First-principles data

We ran r²SCAN on an O atom (bonded to 2 In and 1 Ga; 1.64 Å from the defect) at interstitial H (charge -1; as a hydroxyl; nearest metals Ga at 2.5 Å, In at 2.6 Å, In at 2.9 Å, Ga at 2.9 Å and In at 3.0 Å) in amorphous InGaZnO4 of low density (5.24 g/cm³) (remark: not checked against measurements; a learned potential made the glass; metals trap two of the electrons, and in HSE06 such forms are almost never as stable as charge +1; includes a lasting rearrangement of the glass; without the cell's charged background, about 0.2 eV higher per unit of positive charge; with the core hole its sign may differ) and found that its initial-state contribution to the O 1s binding energy shift from the average over O atoms in the defect-free film is -0.07 eV and its initial-state O 1s core-level shift (CLS) from the same atom's binding energy in the pristine structure is 0.44 eV.